DFT results

When melt-quenched amorphous Ta15.9Ti9.5La6.3O68.3 is calculated with r2SCAN+rVV10 (remark: a learned potential made the glass; this method failed its lab check; its conductivities tend to be low), the harmonic (Allen-Feldman) thermal conductivity at 100 K is 0.385 W/mK, the harmonic (Allen-Feldman) thermal conductivity at 150 K is 0.531 W/mK, the harmonic (Allen-Feldman) thermal conductivity at 200 K is 0.638 W/mK, the harmonic (Allen-Feldman) thermal conductivity at 250 K is 0.716 W/mK, the harmonic (Allen-Feldman) thermal conductivity at 400 K is 0.844 W/mK and the harmonic (Allen-Feldman) thermal conductivity at 500 K is 0.885 W/mK.
We ran r2SCAN+rVV10 on melt-quenched amorphous BC:H (10 at.% B, 58 at.% C and 32 at.% H, ρ = 2.536 g/cm³) (remark: a learned potential made the glass; the glass is under strong stress; this method failed its lab check; its conductivities tend to be low) and found that its harmonic (Allen-Feldman) thermal conductivity at 600 K is 2.53 W/mK.
We ran r2SCAN+rVV10 on melt-quenched amorphous germanium-antimony-selenium (14 at.% Ge, 20 at.% Sb and 66 at.% Se) (remark: a learned potential made the glass; this method failed its lab check; its conductivities tend to be low) and found that its harmonic (Allen-Feldman) thermal conductivity at 100 K is 0.131 W/mK, its harmonic (Allen-Feldman) thermal conductivity at 150 K is 0.138 W/mK, its harmonic (Allen-Feldman) thermal conductivity at 200 K is 0.141 W/mK, its harmonic (Allen-Feldman) thermal conductivity at 250 K is 0.143 W/mK, its harmonic (Allen-Feldman) thermal conductivity at 400 K is 0.145 W/mK and its harmonic (Allen-Feldman) thermal conductivity at 500 K is 0.145 W/mK.
We ran r2SCAN+rVV10 on melt-quenched amorphous Ta17.5Bi15.5O67 (remark: a learned potential made the glass; this method failed its lab check; its conductivities tend to be low) and found that its harmonic (Allen-Feldman) thermal conductivity at 100 K is 0.320 W/mK, its harmonic (Allen-Feldman) thermal conductivity at 150 K is 0.428 W/mK, its harmonic (Allen-Feldman) thermal conductivity at 200 K is 0.507 W/mK, its harmonic (Allen-Feldman) thermal conductivity at 250 K is 0.565 W/mK, its harmonic (Allen-Feldman) thermal conductivity at 400 K is 0.660 W/mK and its harmonic (Allen-Feldman) thermal conductivity at 500 K is 0.690 W/mK.
We ran r2SCAN+rVV10 on melt-quenched amorphous arsenic-selenium-sulfur (9 at.% As, 6 at.% Se and 85 at.% S) (remark: a learned potential made the glass; this method failed its lab check; its conductivities tend to be low) and found that its harmonic (Allen-Feldman) thermal conductivity at 100 K is 0.140 W/mK, its harmonic (Allen-Feldman) thermal conductivity at 150 K is 0.148 W/mK, its harmonic (Allen-Feldman) thermal conductivity at 200 K is 0.152 W/mK, its harmonic (Allen-Feldman) thermal conductivity at 250 K is 0.154 W/mK, its harmonic (Allen-Feldman) thermal conductivity at 400 K is 0.157 W/mK and its harmonic (Allen-Feldman) thermal conductivity at 500 K is 0.157 W/mK.
We ran r2SCAN+rVV10 on melt-quenched amorphous Bi20.7Hf8.6Ta6.4O64.3 (remark: a learned potential made the glass; this method failed its lab check; its conductivities tend to be low) and found that its harmonic (Allen-Feldman) thermal conductivity at 600 K is 0.688 W/mK.
We ran r2SCAN+rVV10 on melt-quenched amorphous Si:H (57 at.% Si and 43 at.% H, ρ = 1.769 g/cm³) (remark: a learned potential made the glass; this method failed its lab check; its conductivities tend to be low) and found that its harmonic (Allen-Feldman) thermal conductivity at 600 K is 0.463 W/mK.
When melt-quenched amorphous Si:H (88 at.% Si and 12 at.% H, ρ = 2.167 g/cm³) is calculated with r2SCAN+rVV10 (remark: a learned potential made the glass; this method failed its lab check; its conductivities tend to be low), the harmonic (Allen-Feldman) thermal conductivity at 100 K is 0.394 W/mK, the harmonic (Allen-Feldman) thermal conductivity at 150 K is 0.510 W/mK, the harmonic (Allen-Feldman) thermal conductivity at 200 K is 0.575 W/mK, the harmonic (Allen-Feldman) thermal conductivity at 250 K is 0.614 W/mK, the harmonic (Allen-Feldman) thermal conductivity at 400 K is 0.665 W/mK and the harmonic (Allen-Feldman) thermal conductivity at 500 K is 0.678 W/mK.
When melt-quenched amorphous In20.2Ga7.7Sn5.1W3.7O63.2 is calculated with r2SCAN+rVV10 (remark: a learned potential made the glass; this method failed its lab check; its conductivities tend to be low), the harmonic (Allen-Feldman) thermal conductivity at 600 K is 0.852 W/mK.
We ran r2SCAN+rVV10 on melt-quenched amorphous germanium-antimony-tellurium (13 at.% Ge, 54 at.% Sb and 33 at.% Te) (remark: a learned potential made the glass; this method failed its lab check; its conductivities tend to be low) and found that its harmonic (Allen-Feldman) thermal conductivity at 100 K is 0.152 W/mK, its harmonic (Allen-Feldman) thermal conductivity at 150 K is 0.158 W/mK, its harmonic (Allen-Feldman) thermal conductivity at 200 K is 0.160 W/mK, its harmonic (Allen-Feldman) thermal conductivity at 250 K is 0.161 W/mK, its harmonic (Allen-Feldman) thermal conductivity at 400 K is 0.162 W/mK and its harmonic (Allen-Feldman) thermal conductivity at 500 K is 0.162 W/mK.
We ran r2SCAN+rVV10 on amorphous B75H25 at 1.286 g/cm³ (remark: a learned potential made the glass; this method failed its lab check; its conductivities tend to be low) and found that its harmonic (Allen-Feldman) thermal conductivity at 600 K is 0.636 W/mK.
When melt-quenched amorphous Hf25.2La7.3Ti2.1O65.5 is calculated with r2SCAN+rVV10 (remark: a learned potential made the glass; this method failed its lab check; its conductivities tend to be low), the harmonic (Allen-Feldman) thermal conductivity at 600 K is 0.919 W/mK.
We ran r2SCAN+rVV10 on melt-quenched amorphous Sn26.6Ge5.4Ga1.7O66.4 (remark: a learned potential made the glass; this method failed its lab check; its conductivities tend to be low) and found that its harmonic (Allen-Feldman) thermal conductivity at 600 K is 0.886 W/mK.
We ran r2SCAN+rVV10 on amorphous Ta83Bi17 oxide (remark: a learned potential made the glass; this method failed its lab check; its conductivities tend to be low) and found that its harmonic (Allen-Feldman) thermal conductivity at 100 K is 0.332 W/mK, its harmonic (Allen-Feldman) thermal conductivity at 150 K is 0.444 W/mK, its harmonic (Allen-Feldman) thermal conductivity at 200 K is 0.525 W/mK, its harmonic (Allen-Feldman) thermal conductivity at 250 K is 0.585 W/mK, its harmonic (Allen-Feldman) thermal conductivity at 400 K is 0.690 W/mK and its harmonic (Allen-Feldman) thermal conductivity at 500 K is 0.724 W/mK.
When amorphous Si61Al24Ca15 oxynitride with 16% N is calculated with r2SCAN+rVV10 (remark: a learned potential made the glass; this method failed its lab check; its conductivities tend to be low), the harmonic (Allen-Feldman) thermal conductivity at 600 K is 1.17 W/mK.
When amorphous Sn51In23Hf17Zn9 oxide is calculated with r2SCAN+rVV10 (remark: a learned potential made the glass; this method failed its lab check; its conductivities tend to be low), the harmonic (Allen-Feldman) thermal conductivity at 100 K is 0.429 W/mK, the harmonic (Allen-Feldman) thermal conductivity at 150 K is 0.574 W/mK, the harmonic (Allen-Feldman) thermal conductivity at 200 K is 0.677 W/mK, the harmonic (Allen-Feldman) thermal conductivity at 250 K is 0.750 W/mK, the harmonic (Allen-Feldman) thermal conductivity at 400 K is 0.864 W/mK and the harmonic (Allen-Feldman) thermal conductivity at 500 K is 0.899 W/mK.
When amorphous Ge17Te45Se38 is calculated with r2SCAN+rVV10 (remark: a learned potential made the glass; this method failed its lab check; its conductivities tend to be low), the harmonic (Allen-Feldman) thermal conductivity at 100 K is 0.115 W/mK, the harmonic (Allen-Feldman) thermal conductivity at 150 K is 0.119 W/mK, the harmonic (Allen-Feldman) thermal conductivity at 200 K is 0.121 W/mK, the harmonic (Allen-Feldman) thermal conductivity at 250 K is 0.122 W/mK, the harmonic (Allen-Feldman) thermal conductivity at 400 K is 0.123 W/mK and the harmonic (Allen-Feldman) thermal conductivity at 500 K is 0.123 W/mK.
When amorphous Si54K30P16 oxide is calculated with r2SCAN+rVV10 (remark: a learned potential made the glass; this method failed its lab check; its conductivities tend to be low), the harmonic (Allen-Feldman) thermal conductivity at 100 K is 0.333 W/mK, the harmonic (Allen-Feldman) thermal conductivity at 150 K is 0.422 W/mK, the harmonic (Allen-Feldman) thermal conductivity at 200 K is 0.483 W/mK, the harmonic (Allen-Feldman) thermal conductivity at 250 K is 0.528 W/mK, the harmonic (Allen-Feldman) thermal conductivity at 400 K is 0.611 W/mK and the harmonic (Allen-Feldman) thermal conductivity at 500 K is 0.644 W/mK.
When melt-quenched amorphous germanium-antimony-tellurium-selenium (25 at.% Ge, 45 at.% Sb, 16 at.% Te and 14 at.% Se) is calculated with r2SCAN+rVV10 (remark: a learned potential made the glass; this method failed its lab check; its conductivities tend to be low), the harmonic (Allen-Feldman) thermal conductivity at 600 K is 0.161 W/mK.
When amorphous Ta71Zr18Al6Si5 oxide is calculated with r2SCAN+rVV10 (remark: a learned potential made the glass; this method failed its lab check; its conductivities tend to be low), the harmonic (Allen-Feldman) thermal conductivity at 600 K is 0.840 W/mK.
When melt-quenched amorphous germanium-tellurium-selenium (13 at.% Ge, 25 at.% Te and 62 at.% Se) is calculated with r2SCAN+rVV10 (remark: a learned potential made the glass; this method failed its lab check; its conductivities tend to be low), the harmonic (Allen-Feldman) thermal conductivity at 100 K is 0.123 W/mK, the harmonic (Allen-Feldman) thermal conductivity at 150 K is 0.127 W/mK, the harmonic (Allen-Feldman) thermal conductivity at 200 K is 0.129 W/mK, the harmonic (Allen-Feldman) thermal conductivity at 250 K is 0.130 W/mK, the harmonic (Allen-Feldman) thermal conductivity at 400 K is 0.131 W/mK and the harmonic (Allen-Feldman) thermal conductivity at 500 K is 0.132 W/mK.
When melt-quenched amorphous In19.4Ga15.3Zn6.6O58.7 is calculated with r2SCAN+rVV10 (remark: a learned potential made the glass; this method failed its lab check; its conductivities tend to be low), the harmonic (Allen-Feldman) thermal conductivity at 100 K is 0.445 W/mK, the harmonic (Allen-Feldman) thermal conductivity at 150 K is 0.579 W/mK, the harmonic (Allen-Feldman) thermal conductivity at 200 K is 0.670 W/mK, the harmonic (Allen-Feldman) thermal conductivity at 250 K is 0.732 W/mK, the harmonic (Allen-Feldman) thermal conductivity at 400 K is 0.828 W/mK and the harmonic (Allen-Feldman) thermal conductivity at 500 K is 0.856 W/mK.
We ran r2SCAN+rVV10 on amorphous Ti88Si12 oxide (remark: a learned potential made the glass; this method failed its lab check; its conductivities tend to be low) and found that its harmonic (Allen-Feldman) thermal conductivity at 600 K is 1.38 W/mK.
When amorphous Si55Y36Ca9 oxynitride with 53% N is calculated with r2SCAN+rVV10 (remark: a learned potential made the glass; this method failed its lab check; its conductivities tend to be low), the harmonic (Allen-Feldman) thermal conductivity at 600 K is 0.949 W/mK.